Calculated properties

compound; symmetry; system; method; remark; result; measured
Ba₂CoAuN; P4/mmm, No. 123; -; rSCAN; doubtful: it includes the strain energy of another functional's geometry; ΔEf -0.58 eV per atom; -
VSn₂PtS₈; P3̄m1, No. 164; spins ferromagnetic; r²SCAN+rVV10; -; ΔEf -0.65 eV per atom; -
C9H9ClO3; P21; -; LDA; -; conduction-band effective mass 5.16 m0; -
AlHf₂NbO₈; I4̄m2, No. 119; -; r²SCAN; -; ΔEf -3.35 eV per atom; -
SrIn2O4; Ama2; -0.75% biaxial strain in the (001) plane; r²SCAN; -; "longest center-to-vertex distance in the In coordination polyhedron 2.076 angstrom; strain perpendicular to the (001) plane 0.392 %"; -
In₆GaP₇; R3, No. 146; -; WC; doubtful: it includes the strain energy of another functional's geometry; ΔEf -0.22 eV per atom; -
MnCo₂Ge; Fm3̄m, No. 225; -; r²SCAN; -; "mean density of states in a window of roughly ±0.2 eV centred on EF 0.324 states/eV per atom; average vF 5.299 10⁵ m/s; spin polarization around the Fermi energy 78.74 %; largest local spin magnetic moment μ_spin 3.243 Bohr magnetons; orbital magnetic moment μL of the most magnetic species 0.012 Bohr magnetons"; ordered moment 3.6 μB (L21, for Mn)
CsRbCa₂Bi₂; P4mm, No. 99; -; PET-MAD-S 1.6 (machine-learned potential); -; lowest Γ-point phonon frequency excluding acoustic modes (imaginary reported as negative) 45.84 cm-1; -
MgZnMo₂N₄; P3̄m1, No. 164; -3.6% uniaxial strain along [0001]; GGA-PBEsol; -; conduction-band effective mass 0.50 m0; -
SrCaTe4; P4/nbm; -; r²SCAN; -; atomic volume 33.4 A^3/atom; -
CdZnSnO₄; Pmma, No. 51; -2% uniaxial strain along [001]; HSE06@PBE; -; calculated energy gap 2.15 eV; -
Pt₂NiPdSe₈; P1̄, No. 2; -; rVV10; without LO-TO splitting; ω_max(Γ) 231 cm-1; -